First-principles data

Crystal  Space group  System  Functional  Remark  Result  lab value
Hf2TaNbC2N2  R3m  2 + 2 superlattice  PBE  -  theoretical density 12.27 g/cm^3; mean distance to the closest neighbouring atom 2.241 Å; cell parameter a 3.189 Å; unit-cell parameter c 62.93 Å; average bond length from Nb to its 6 closest atoms 2.257 Å; average bond length from Ta to its 6 closest atoms 2.243 Å  -
monoclinic PdPtGeSi  Pm  (1+1) SL  PBE  -  electronic density of states near the Fermi level (within about 0.4 eV) 0.281 states/eV per atom  -
monoclinic Sc₂AlBP₄  Pm  -  LDA (VWN)  -  calculated electronic band gap 0.00 eV  -
tetragonal Fe₂Co₂NiPt  P4mm  (2+2) SL  PBEsol  -  theoretical density 11.53 g/cm^3; mean distance to the closest neighbouring atom 2.483 Å; cell parameter a 2.577 Å; unit-cell parameter c 20.98 Å; average bond length from Ni to its 12 closest atoms 2.502 Å; average bond length from Pt to its 12 closest atoms 2.619 Å  -
Sb₂Se₂Te  -  two-dimensional (2D) nanosheet, bilayer, 0° twist, Se atop Se  PBE+D3  doubtful  electron affinity χ 3.98 eV  -
orthorhombic Ga₃PAsSb  Imm2  -  PBEsol  doubtful: the gap is so narrow that the bands may be inverted  electron band mass 0.03 m0  -
FeCoPdPtB4  P1  2 + 2 superlattice  LDA  -  theoretical density 10.77 g/cm^3; mean distance to the closest neighbouring atom 1.954 Å; cell parameter a 3.885 Å; length of lattice vector b 6.021 Å; unit-cell parameter c 6.057 Å; average bond length from Pt to its 4 closest atoms 2.210 Å  -
tetragonal LaPd₂Ge₂  I4/mmm  -  r²SCAN  -  ΔHf -0.89 eV atom⁻¹  -
monoclinic PtNiSiGe  P2₁  (2+2) SL  r²SCAN  doubtful: it includes the strain energy of another functional's geometry  ΔHf -0.45 eV atom⁻¹  -
orthorhombic KNaLi₂Te₂  Pmma  (1+1) SL  PBEsol  -  volume 27.0 Å^3/atom  -
1T-tin diselenide  -  -  PBE+D3(BJ)  -  ΔHf -0.37 eV atom⁻¹  formation enthalpy = -121.34 kJ/mol
In₂GaSe₄  -  two-dimensional (2D) nanosheet, bilayer, 0° twist, Se atop Se  LDA  doubtful  work function φ 4.48 eV  -